Within LDA, InAl₃O₆ (R3̄) (ordered R3̄ structure with 12% unlike-atom pairs) (remark: doubtful: it includes the strain energy of another functional's geometry) is found to have a heat of formation of -3.12 eV per atom.

Hf₄TiSi₅ (Immm) was studied in GGA-PBEsol, where its heat of formation equals -0.56 eV per atom.